crystal & space group & case & method & remark & result \\
\hline
LaMgAl3 & I-4m2 & - & r2SCAN & - & bulk modulus 65 GPa \\
ZnV13O18 & P1 & gap: HSE06, wavelength: 193, period: 100, width: 30, height: 150 & an index that was given by hand & with an index that was given by hand & wire-grid extinction ratio at 193 nm 17.7 dB; wire-grid transmittance at 193 nm 40 %; film's refractive index n at 193 nm 2.22; film's extinction coefficient k at 193 nm 0.59 \\
La$_2$GeSi$_2$ & Cmcm & - & r2SCAN & - & ratio of the second-greatest to the greatest of the three principal plasma energies 0.59; share of sunlight that a flat surface absorbs 45 %; transmittance of daylight through a film 10 nm thick 34 %; plasmonic quality −ε1/ε2 at 800 nm 0.18; reflectance at 800 nm 60 %; contrast of the reflectance between polarisations at 800 nm 18 points \\
(C5H6N5)2Cl2·H2O & P2/c & - & HSE06+D3 & - & formation energy -0.27 eV/atom \\